First-principles data

According to ωB97M-V//ωB97X-D3(BJ), dissociative electron capture by gaseous TaF(OH) to form the TaF⁻ anion and neutral OH (remark: not checked against measurements; a ground state's spin is unsure) has a thermochemical onset at 0 K of 4.75 eV. According to r2SCAN-D4//ωB97X-D3(BJ), the gas-phase ion-pair formation e⁻ + SiCpF2 → SiF2⁻ + Cp⁺ + e⁻ (remark: not checked against measurements) has a thermochemical onset at 0 K of 8.90 eV. According to ωB97M-V//ωB97X-D3(BJ), the gas-phase dissociative electron attachment e⁻ + TaF5(PMe3) → TaF4(PMe3)⁻ (as loosely held pieces) + F (remark: not checked against measurements) has a thermochemical onset at 0 K of 4.96 eV. According to B2GP-PLYP-D3(BJ)//ωB97X-D3(BJ), gas-phase negative ion formation via e⁻ + RhH₂Cl → RhHCl + H⁻ (remark: not checked against measurements; a species has a lower, rearranged form) has a thermochemical onset at 0 K of 2.21 eV. According to r2SCAN-D4//ωB97X-D3(BJ), the gas-phase dissociative electron attachment e⁻ + SiMe2(OH) → SiMe2⁻ + OH (remark: not checked against measurements) has a thermochemical onset at 0 K of 3.85 eV. According to r2SCAN-D4//ωB97X-D3(BJ), gas-phase negative ion formation via e⁻ + BiF₃ → BiF₂ + F⁻ (remark: not checked against measurements) has a thermochemical onset at 0 K of 1.17 eV. According to r2SCAN-D4//ωB97X-D3(BJ), the gas-phase dissociative electron attachment e⁻ + Rh(hfac) → Rh⁻ + hfac (hfac: hexafluoroacetylacetonato) (remark: not checked against measurements; a ground state's spin is unsure; an atom's spin-orbit lowering may be too small) has a thermochemical onset at 0 K of 2.76 eV. According to B2GP-PLYP-D3(BJ)//ωB97X-D3(BJ), the gas-phase dissociative ionization e⁻ + InCl(NEtMe) → In(NEtMe)⁺ + Cl + 2 e⁻ (remark: not checked against measurements) has a thermochemical onset at 0 K of 9.18 eV. At the ωB97M-V//ωB97X-D3(BJ) level, the reaction NClBr₂(g) + e⁻ → NBr₂⁻(g, weakly bound fragment complex) + Cl(g) (remark: not checked against measurements) shows a thermochemical onset at 0 K of -0.67 eV. According to B2GP-PLYP-D3(BJ)//ωB97X-D3(BJ), the gas-phase dissociative ionization e⁻ + YCl3(CO) → YCl2(CO) + Cl⁺ + 2 e⁻ (remark: not checked against measurements) has a thermochemical onset at 0 K of 18.04 eV. According to B2GP-PLYP-D3(BJ)//ωB97X-D3(BJ), the gas-phase dissociative electron attachment e⁻ + BH2(OEt) → BH(OEt) + H⁻ (remark: not checked against measurements) has a thermochemical onset at 0 K of 3.85 eV. According to B2GP-PLYP-D3(BJ)//ωB97X-D3(BJ), the process e⁻ + NiI(NH₂) → NiI + NH₂⁻ (dissociative attachment, gas phase) (remark: not checked against measurements) has a thermochemical onset at 0 K of 1.68 eV. According to PBE0-D3(BJ)//ωB97X-D3(BJ), electron-impact cracking of Ge(OH)₂ gas to Ge(OH)⁺ + OH + 2e⁻ (remark: not checked against measurements) has a thermochemical onset at 0 K of 11.32 eV. According to CCSD(T)//ωB97X-D3(BJ), the dissociative (e,2e) reaction of gas-phase HOI leading to neutral OH and the I⁺ ion (remark: not checked against measurements) has a thermochemical onset at 0 K of 12.27 eV. At the CCSD(T)//ωB97X-D3(BJ) level, the dissociative (e,2e) reaction of gas-phase HC₃N leading to neutral NCCC and the H⁺ ion (parent molecule: cyanoacetylene) shows a thermochemical onset at 0 K of 19.40 eV. At the ωB97M-V//ωB97X-D3(BJ) level, the gas-phase dissociative ionization e⁻ + Si(O)HMe → Si(O)H⁺ (rearranged) + CH3 + 2 e⁻ (remark: not checked against measurements) shows a thermochemical onset at 0 K of 9.63 eV.